First-principles data

formula & space group & system & lab value & method & remark & result \\
\hline
GaAl2PAs2 & Cm & neutral Cu interstitial, 36-atom cell, from the pure elements & - & DFT (LDA) & doubtful: it includes the strain energy of another functional's geometry & ΔEf 1.74 eV \\
Ga4AlAs5 & #8 & As_i^0, 30-atom cell, from the pure elements & - & DFT (LDA) & - & ΔEf 3.28 eV \\
brookite (TiO2) & - & - & a = 9.19 Å (oP24, on the paper's own axes), density 4.17 g/cm³ (brookite, given as relative density) & DFT (PBEsol) & - & lattice constant a 5.123 Å; lattice parameter b 9.171 Å; unit-cell edge length c 5.442 Å; theoretical density 4.149 g/cm3; mean nearest-neighbor separation 1.876 Å; minimum atomic pair distance r_min 1.857 Å \\
BaClBr & P4/nmm & neutral Br vacancy, 24-atom cell & - & DFT (PBE) & - & total magnetic moment per cell 1 μ_B; largest on-site spin moment 0.031 μ_B \\
NbWSi4 & #12 & (100) surface plane, 12.1 Å film & - & DFT (PBE) & - & mean nearest-neighbor separation 2.583 Å; slab thickness between the outermost nuclei 10.44 Å; minimum atomic pair distance r_min 2.534 Å \\
Bi2SSeTe & #160 & - & - & PBE+D3(BJ) & - & average volume per atom 28.8 A^3/atom \\
buetschliite (K2CaC2O6) & - & - & - & HSE06@PBE & - & theoretical widest band gap in the vicinity of the Fermi level 6.536 eV; theoretical E_LUMO − E_HOMO 6.536 eV \\
Ni3Sn2 & Pnma & (100) surface, 10.6 Å film & - & DFT (PBEsol) & - & surface energy 1.57 J/m2 \\